First-principles data

rock-salt sodium fluoride; DFT (r2SCAN); heat of formation: -3.0 eV atom⁻¹; vs expt.: formation enthalpy = -136.3 kcal/mol, or -2.955 eV/atom (NaCl structure, 298 K)
trigonal Rb-Ag compound Rb2Ag7 (P-3m1); DFT (r2SCAN); heat of formation: 0.1 eV atom⁻¹
monoclinic CoMnCrO4 (cobalt manganese chromium oxide) (C2/c); r2SCAN+U; heat of formation: -2.0 eV atom⁻¹
rhombohedral Mn3OsO6 (manganese osmium oxide) (R3); r2SCAN+U; heat of formation: -1.7 eV atom⁻¹
SrAgAs (P-6m2); DFT (r2SCAN); heat of formation: -0.9 eV atom⁻¹
orthorhombic Sc3SiC4 (Immm), without spin polarization; DFT (r2SCAN); heat of formation: -0.5 eV atom⁻¹
vacancy-ordered double perovskite rubidium hexachlorotitanate (Fm-3m); DFT-PBE; heat of formation: -1.9 eV atom⁻¹; vs expt.: formation enthalpy = -1767 kJ/mol, or -2.035 eV/atom
triclinic Cs2P4S11 (P1); r2SCAN+rVV10; heat of formation: -0.6 eV atom⁻¹
tetragonal Rb2SbCl6 (P4/mmm); HSEsol; heat of formation: -1.5 eV atom⁻¹
rhombohedral Ba3NiCmO6 (R-3c); DFT (r2SCAN); heat of formation: -2.6 eV atom⁻¹
rhombohedral LiMnCrCl6 (lithium manganese chromium chloride) (R3); DFT (r2SCAN); heat of formation: -1.6 eV atom⁻¹
tetragonal BaSrZnF6 (barium strontium zinc fluoride) (I4mm); DFT (r2SCAN); heat of formation: -3.6 eV atom⁻¹
orthorhombic Ti2BeB4 (titanium beryllium boride) (Immm); DFT (r2SCAN); heat of formation: -0.4 eV atom⁻¹
triclinic Fe2(AsO4)(PO4) (P1); r2SCAN+U; heat of formation: -1.8 eV atom⁻¹
monoclinic Cs3Zn4Sb5O18 (C2/m); r2SCAN+rVV10; heat of formation: -1.7 eV atom⁻¹
tetragonal Ni-Rh compound NiRh (I41/amd); DFT (r2SCAN); heat of formation: 0.0 eV atom⁻¹
RbCr2O4 (P21/m); DFT-PBE; heat of formation: -1.9 eV atom⁻¹
hexagonal Lu-Cu-In compound LuCuIn (P-62m); DFT (r2SCAN); heat of formation: -0.5 eV atom⁻¹
rhombohedral Ca2Pt9B6 (calcium platinum boride) (R-3m); DFT (r2SCAN); heat of formation: -0.5 eV atom⁻¹
tetragonal SmOs2Si2 (samarium osmium silicide) (I4/mmm); DFT (r2SCAN); heat of formation: -0.8 eV atom⁻¹
rhombohedral lithium metavanadate (R3c); DFT (r2SCAN); heat of formation: -2.5 eV atom⁻¹
hexagonal Ca5Ir3O12 (calcium iridium oxide) (P-62m); DFT-PBE; heat of formation: -1.9 eV atom⁻¹
tetragonal Cs-Pt-Ag compound CsPtAg (P4/mmm); DFT (r2SCAN); heat of formation: 0.6 eV atom⁻¹
Fe3Pd (Fm-3m); DFT (r2SCAN); heat of formation: 0.0 eV atom⁻¹
CsTaS3 (Pna21); DFT (r2SCAN); heat of formation: -1.4 eV atom⁻¹
antiperovskite Ca3BiN (Pm-3m); DFT (r2SCAN); heat of formation: -1.2 eV atom⁻¹
orthorhombic thallium oxyfluoride (Pnma); DFT (r2SCAN); heat of formation: -1.4 eV atom⁻¹
tetragonal HgZnPo2 (P41212), without spin polarization; r2SCAN+rVV10; heat of formation: -0.1 eV atom⁻¹
orthorhombic Cs2MnSe2 (cesium manganese selenide) (Ibam); DFT (r2SCAN); heat of formation: -1.3 eV atom⁻¹
SrSb (P-6m2); DFT (r2SCAN); heat of formation: -1.2 eV atom⁻¹
PbIF (P4/nmm); DFT (r2SCAN); heat of formation: -1.7 eV atom⁻¹
triclinic Li4Fe5MoO10 (lithium iron molybdenum oxide) (P1); DFT (r2SCAN); heat of formation: -1.8 eV atom⁻¹